When the (010) face of B1 Pd4 (space group C2/c) is calculated with RPBE, the electron work function is 4.29 eV.
When the (111) face of Sb1 Sc1 Zr2 (space group P4_2/mmc) is calculated with r²SCAN+rVV10, the electron work function is 3.44 eV.
We ran r²SCAN on the (100) surface of Zr2Be2Pb (space group P4/mbm) and found that its electron work function is 3.42 eV.
When the (11-20) face of Ir2 Sb1 Sn1 (space group P-6m2) is calculated with r²SCAN+rVV10, the electron work function is 4.80 eV.
We ran RPBE on the (001) face of B1 Pd3 (space group Pnma) and found that its electron work function is 4.70 eV.
When the (041) face of Rh5 Ti3 (space group Pbam) is calculated with r²SCAN, the electron work function is 4.60 eV.
When the (100) face of Al1 Pt1 Zr4 (space group I422) is calculated with r²SCAN, the electron work function is 3.27 eV.
When the (021) surface of ZrTi2O (space group Cmmm) is calculated with r²SCAN, the electron work function is 3.72 eV.
We ran r²SCAN on the (100) face of Au1 B1 Pd4 (space group C2/c) and found that its electron work function is 4.83 eV.
We ran r²SCAN+rVV10 on the (151) surface of Sc3Ge7 (space group Cmmm) and found that its electron work function is 4.27 eV.
We ran r²SCAN+rVV10 on the (10-11) face of As1 Bi2 Te1 (space group R-3m) and found that its electron work function is 4.21 eV.
We ran PBEsol on the (001) face of Al2 Pd13 (space group C2/m) and found that its electron work function is 5.18 eV.
When the (10-10) surface of Ir7Sn4B3 (space group P63/m) is calculated with r²SCAN, the electron work function is 4.72 eV.
When the (130) surface of ThHf4N6 (space group Cmcm) is calculated with r²SCAN, the electron work function is 1.85 eV.
We ran PBEsol on the (110) surface of TaMn (space group Pm-3m) (no spin) and found that its electron work function is 4.72 eV.
We ran r²SCAN on the (01-11) face of In2 Pt2 Zn1 (space group P-3m1) and found that its electron work function is 4.39 eV.
We ran r²SCAN on the (01-12) face of Cu3 Ir1 Mg2 (space group R-3m) and found that its electron work function is 4.07 eV.
We ran r²SCAN on the (010) face of Al1 Nb1 (space group Cmmm) and found that its electron work function is 4.04 eV.
We ran r²SCAN on the (013) face of Hf1 Ir1 V1 (space group Imma) and found that its electron work function is 4.28 eV.
When the (001) surface of ErTiSb (space group I4/mmm) is calculated with r²SCAN, the electron work function is 2.54 eV.
When the (301) face of Al1 Mg8 (space group I4/mmm) is calculated with r²SCAN+rVV10, the electron work function is 3.86 eV.
We ran r²SCAN on the (111) face of Ge1 Zr2 (space group I4/mcm) and found that its electron work function is 3.73 eV.
We ran r²SCAN on the (130) face of C1 S1 V3 (space group Cmcm) and found that its electron work function is 4.20 eV.
When the (10-10) face of Li5 Mg1 Pb3 (space group P6_3/mcm) is calculated with r²SCAN, the electron work function is 3.66 eV.
We ran r²SCAN on the (100) face of ordered Hf0.5Ti1.5Si (space group Fmm2) and found that its electron work function is 4.36 eV.
When the (20-1) face of Ge4 Ir3 (space group C2/m) is calculated with r²SCAN, the electron work function is 4.60 eV.
We ran r²SCAN+rVV10 on the (11-23) surface of Sc2Co3Al (space group R-3m) and found that its electron work function is 3.86 eV.
We ran r²SCAN+rVV10 on the (001) surface of La3PtSn (space group Pnma) and found that its electron work function is 2.48 eV.
We ran r²SCAN on the (11-2) face of Al7 La2 (space group C2/m) and found that its electron work function is 3.72 eV.
When the (11-20) face of Fe5 Ge1 (space group P-3m1) is calculated with r²SCAN+rVV10, the electron work function is 4.79 eV.
We ran r²SCAN on the (130) face of As1 Cu1 Pt1 S2 (space group Cmc2_1) and found that its electron work function is 5.32 eV.
When the (100) face of Ge1 V5 (space group Cmmm) is calculated with r²SCAN, the electron work function is 4.88 eV.